When Ge₃Si₂C [#119] is calculated with SevenNet-l3i5 (machine-learned potential) (remark: without LO-TO splitting), the highest optical phonon frequency at Γ is 525 cm^-1.
When Co₄WNb [#187] is calculated with PBEsol, the mean atomic volume is 11.9 Å^3/atom.
We ran MEAM (force field) on Ni₂FeMn [#65] (biaxial ε∥ = +1.2%, (100) plane) and found that its mean atomic volume is 11.8 Å^3/atom.
We ran r2SCAN on L12 FePd₃ and found that its density of states within about 0.2 eV of the Fermi energy is 0.618 states/eV per atom, its Fermi-surface average of vF is 3.874 10⁵ m/s, its DOS spin polarization near EF is -48.47 % and its largest on-site spin moment is 3.504 μ_B. As measured, it has an ordered moment of 2.73 μB (Cu3Au type, for Fe, 300 K, neutron diffraction and magnetization).